Calculated properties

monoclinic CuAl intermetallic (space group C2/m), vacancy on the Al sublattice (VAl), 2d Wyckoff site of Al, cell setting with β = 125° by DFT-r2SCAN -> relaxation volume (240-site supercell) -6.5 Å³, distance from the vacant site to the nearest Cu atom 2.29 Å
Ni5Al3 (space group Cmmm), Al vacancy, the 2b Al site, with the a axis shorter than b by DFT-r2SCAN -> relaxation volume (192-site supercell) -7.6 Å³, distance from the vacant site to the nearest Ni atom 2.28 Å
o-hafnium oxide (space group Pca2₁), N-Mg pair (NO–MgHf), ground-state configuration in each charge state by DD-r2SCAN (remark: not checked against measurements) -> relaxation volume (charge +3, Fermi level at the valence band top) 6.7 Å³, relaxation volume (charge +3, Fermi level at the conduction band bottom) 12.1 Å³, slope of the formation energy with tensile biaxial strain in the (001) plane (charge +3, Fermi level at the valence band top) -95 meV/%, slope of the formation energy with tensile strain under uniaxial stress along [100] (charge +3, Fermi level at the valence band top) -58 meV/%
sapphire (alumina), interstitial Cu atom (Cuᵢ), ground-state configuration in each charge state by DFT-HSE06 (remark: not checked against measurements) -> relaxation volume (charge +2, Fermi level at the valence band top) 12.0 Å³, relaxation volume (charge +2, Fermi level at the conduction band bottom) 28.4 Å³
diamond cubic silicon, N-N pair (NSi–NSi), ground-state configuration in each charge state by DFT-r2SCAN -> relaxation volume (charge 0) -39.6 Å³, slope of the formation energy with tensile biaxial strain in the (001) plane (charge 0) 303 meV/%, slope of the formation energy with tensile strain under uniaxial stress along [110] (charge 0, minimum over orientations) 27 meV/%, slope of the formation energy with tensile strain under uniaxial stress along [110] (charge 0, maximum over orientations) 257 meV/%
wurtzite AlN (space group P63mc), Al on N's site, in its lowest form at each charge by DFT-r2SCAN (remark: not checked against measurements) -> relaxation volume (charge -1, Fermi level at the valence band top) 22.2 Å³, relaxation volume (charge -1, Fermi level at the conduction band bottom) 15.5 Å³, slope of the formation energy with tensile biaxial strain in the (001) plane (charge -1, Fermi level at the valence band top) -512 meV/%, slope of the formation energy with tensile strain under uniaxial stress along [100] (charge -1, Fermi level at the valence band top, minimum over orientations) -199 meV/%, slope of the formation energy with tensile strain under uniaxial stress along [100] (charge -1, Fermi level at the valence band top, maximum over orientations) -150 meV/%
monoclinic IGZO (InGaZnO₄) (space group P2/m), N-N pair (NO–NO), ordered cation sublattice, most stable configuration taken separately for each charge state by DFT-r2SCAN (remark: not checked against measurements) -> relaxation volume (charge +1, Fermi level at the valence band top) 4.1 Å³, relaxation volume (charge +1, Fermi level at the conduction band bottom) 7.3 Å³
alpha-gallium nitride, Ga-site Mo (MoGa), ground-state configuration in each charge state by DFT-HSE06 (remark: not checked against measurements) -> relaxation volume (charge +1, Fermi level at the valence band top) 4.7 Å³, relaxation volume (charge +1, Fermi level at the conduction band bottom) 10.8 Å³, slope of the formation energy with tensile biaxial strain in the (001) plane (charge +1, Fermi level at the valence band top) -143 meV/%, slope of the formation energy with tensile strain under uniaxial stress along [100] (charge +1, Fermi level at the valence band top) -48 meV/%
zinc-blende Si₀.₅Ge₀.₅, interstitial Sn atom (Snᵢ), ordered alloy, at the energy minimum of the migration path by DFT-r2SCAN (remark: a rival form or path lies close; not checked against measurements) -> relaxation volume (charge 0) 28.5 Å³
cubic ruthenium aluminide (RuAl) (space group Pm3̄m), He trapped at a vacancy of Al, 7 Al and 7 Ru neighbouring He, after migration of one Ru from its own sublattice to that of Al by DFT-r2SCAN (remark: rough, from a coarse k-mesh) -> relaxation volume 2.4 Å³
Ni2Si (space group Pnma), Co on Ni's site, the 4c Ni site whose nearest neighbor is Si at 2.32 Å by DFT-r2SCAN -> relaxation volume (192-site supercell) -0.6 Å³, distance from the defect atom to the nearest Si atom 2.29 Å, Bader charge of the Co defect atom -0.21 e
4H-SiC (space group P63mc), interstitial Au, in the lowest form on its migration path by DFT-r2SCAN (remark: a rival form or path lies close; not checked against measurements) -> relaxation volume (charge -1, Fermi level at the valence band top) 21.5 Å³, relaxation volume (charge -1, Fermi level at the conduction band bottom) 21.1 Å³
CuAl2 (space group I4/mcm), C migration by the interstitial mechanism, at the highest saddle for diffusion along [001], C next to 5 Al and 2 Cu by DFT-r2SCAN (remark: rough, from a coarse k-mesh) -> relaxation volume 7.1 Å³
orthorhombic titanium monosilicide (TiSi) (space group Pnma), Si-site Co (CoSi) by DFT-r2SCAN (remark: it's magnetic in only some functionals) -> relaxation volume (192-site supercell) 0.0 Å³, distance from the defect atom to the nearest Si atom 2.31 Å, displacement of the Co defect atom from the center of its site 0.09 Å, Bader charge of the Co defect atom -1.32 e, local magnetic moment of the Co defect atom along the cell's 1.05 μB
tetragonal pentamolybdenum trisilicide (Mo₅Si₃) (space group I4/mcm), Si on the Mo site (SiMo), Mo(16k) by DFT-r2SCAN -> relaxation volume (192-site supercell) 0.0 Å³, distance from the defect atom to the nearest Si atom 2.41 Å, displacement of the Si defect atom from the center of its site 0.41 Å, Bader charge of the Si defect atom -0.10 e
monoclinic gallium oxide, interstitial Fe atom (Feᵢ), in the lowest-energy configuration along its migration path by DFT-r2SCAN (remark: a rival form or path lies close; not checked against measurements) -> relaxation volume (charge +3, Fermi level at the valence band top) 16.4 Å³, relaxation volume (charge +3, Fermi level at the conduction band bottom) 38.0 Å³